Computed values

| Crystal | Space group | System | Method | Result |
|---|---|---|---|---|
| HfPtTi2S8 | P3m1, no. 156 | - | LC-ωPBE | computed band gap 5.29 eV |
| In3Ga2P4Sb | R3m, no. 160 | (0001) plane strained biaxially by +0.8% | N12 | lowest optical phonon frequency at Γ (imaginary shown as negative) 25.30 cm⁻¹ |
| Rh4Sn3Pb5 | P-43m | - | GGA-PBEsol | E_form -0.17 eV/atom |
| alpha-Sb2Te3 | - | under +2.4% shear between [11-20] and [0001] | DFT-LDA | ΔE vs. the undeformed cell 2.361 meV atom⁻¹; σ_shear 0.985 GPa |
| Cd6HgSe3Te4 | R3m, no. 160 | - | HISS | computed smallest valence-to-conduction band gap at the same k-point 1.067 eV; directionally averaged hole effective mass (harmonic mean) 0.258 mₑ |
| CsZnInBr5Cl | P1 | - | PET-OMAD-S (machine-learned potential) | polycrystalline transverse sound velocity 1.215 km s⁻¹; Debye temperature from elastic wave velocities 123.8 K |
| TiTaNbC3 | P-3m1, no. 164 | - | HSE | density of states N(E) averaged over approximately EF ± 0.4 eV 0.250 states/eV per atom; arithmetic mean of the Voigt and Reuss shear moduli 236.0 GPa; E_Hill 567.4 GPa; elastic modulus C11 628.1 GPa; elastic modulus C12 151.8 GPa; elastic modulus C13 176.5 GPa |
| MgCdHgTe3 | Cm | - | HLE16 | computed smallest valence-to-conduction band gap at the same k-point 1.374 eV |
| CaSrSTe | R3m | - | GGA-PBEsol | incompressibility 46 GPa |
| Mg2CuAlSe4 | I-42m | -1.5% biaxial strain in the (100) plane | HSE | volume 23.9 Å3/atom |
| Ge4C | R3m, no. 160 | - | optB88-vdW | E_form 0.50 eV/atom |
| MoFeCoSi | F-43m | - | WC | density of states N(E) averaged over approximately EF ± 0.2 eV 0.764 states/eV per atom; average Fermi velocity 2.710 10⁵ m/s; DOS spin polarization near EF 37.02 %; largest atomic spin magnetic moment 1.185 μB |